Computed values

Calculations on Rb5SrK2Zn4Ge4 (P1) (near pair) with DFT (r2SCAN) (remark: doubtful: the reference from which the result counts may be unsound) yield a pair association energy (negative favors association) of -0.244 eV.
With MACE-MPA-0 (machine-learned potential), we obtain for Nb10LiGa7 (Cm) (near pair) (remark: doubtful: the cells may differ in a second way, such as a distortion that only some of them made, so their differences needn't come from the stated change) a pair association energy (negative favors association) of -0.690 eV.
With DFT-PBEsol, we obtain for Mg7Sc7P2Se12 (R3) (close pair) (remark: doubtful: the reference from which the result counts may be unsound) a pair association energy (negative favors association) of -0.007 eV.
Calculations on Ti6RuSi11 (P1) (near pair) with PET-MAD-S 1.6 (machine-learned potential) yield a pair association energy (negative favors association) of -0.230 eV.
With DFT (r2SCAN), we obtain for ordered Zr3NiSi2.5Ge0.5 (P1) (near pair) (remark: doubtful: the reference from which the result counts may be unsound) a pair association energy (negative favors association) of -0.030 eV.
With vdW-DF3-opt1, we obtain for PdB11Si4 (P1) (far pair) (remark: doubtful: it includes the strain energy of another functional's geometry) a pair association energy (negative favors association) of -1.848 eV.
Calculations on Pt3BSi8P6 (P1) (large pair separation) with MACE-MPA-0 (machine-learned potential) yield a pair association energy (negative favors association) of 0.771 eV.
Calculations on Mg25Sn2Te27 (R3m) (far pair) with DFT (LDA) (remark: doubtful: it includes the strain energy of another functional's geometry) yield a pair association energy (negative favors association) of -0.048 eV.
Calculations on Ir4SnP11 (P1) (middle dopant–dopant configuration) with DFT (r2SCAN) (remark: doubtful) yield a pair association energy (negative favors association) of -0.288 eV.
With hybrid DFT (HSE06), we obtain for Ge2Si13As (P1) (large pair separation) (remark: doubtful: it includes the strain energy of another functional's geometry) a pair association energy (negative favors association) of 0.022 eV.
With hybrid DFT (HSE06), we obtain for Mg3Al2Cd16Te21 (Cm) (close pair) (remark: doubtful: it includes the strain energy of another functional's geometry) a pair association energy (negative favors association) of -0.380 eV.
Calculations on AlGe9Si2 (P1) (middle dopant–dopant configuration) with GFN1-xTB (tight binding) (remark: doubtful: the reference from which the result counts may be unsound) yield a pair association energy (negative favors association) of 0.110 eV.
Calculations on Hg5BiTe6 (P1) (near pair) with DFT (r2SCAN) (remark: doubtful: it includes the strain energy of another functional's geometry) yield a pair association energy (negative favors association) of -0.269 eV.
Calculations on Zr6NiSi5 (C2/m) (near pair) with hybrid DFT (HSE06) (remark: doubtful: it includes the strain energy of another functional's geometry) yield a pair association energy (negative favors association) of 1.298 eV.
With hybrid DFT (HSE06), we obtain for Pt8GaCu7 (C2/m) (middle dopant–dopant configuration) (remark: doubtful: it includes the strain energy of another functional's geometry) a pair association energy (negative favors association) of -0.032 eV.
With GAM, we obtain for Ni8PtSi3 (P1) (large pair separation) (remark: doubtful: it includes the strain energy of another functional's geometry) a pair association energy (negative favors association) of 0.096 eV.
With PET-OMat-S (machine-learned potential), we obtain for Ir3Rh15Al16Ga2 (C2/m) (close pair) a pair association energy (negative favors association) of 0.001 eV.
Calculations on Sc13Cu11B2O26 (P1) (near pair) with r2SCAN+rVV10 (remark: doubtful: the cells may differ in a second way, such as a distortion that only some of them made, so their differences needn't come from the stated change) yield a pair association energy (negative favors association) of -4.357 eV.
Calculations on Zr3Ti5PN7 (C2) (large pair separation) with DFT-PBEsol (remark: doubtful: the reference from which the result counts may be unsound) yield a pair association energy (negative favors association) of -0.324 eV.
With DFT-PBEsol, we obtain for Mg10NiRh7Bi2 (I4/mmm) (large pair separation) (remark: doubtful) a pair association energy (negative favors association) of 0.001 eV.
With r2SCAN+SOC, we obtain for La4Pt2Pd6Al7Ni (C2) (close pair) (remark: doubtful: it includes the strain energy of another functional's geometry) a pair association energy (negative favors association) of -0.046 eV.
Calculations on Nb6CS7 (P1) (middle dopant–dopant configuration) with GFN1-xTB (tight binding) (remark: doubtful: it includes the strain energy of another functional's geometry) yield a pair association energy (negative favors association) of 0.105 eV.
Calculations on Ta6VMo5C2N6 (Cm) (large pair separation) with PET-OMAD-S (machine-learned potential) yield a pair association energy (negative favors association) of 0.239 eV.
With DFT (r2SCAN), we obtain for Hf7PdN8 (Cm) (near pair) (remark: doubtful) a pair association energy (negative favors association) of -0.576 eV.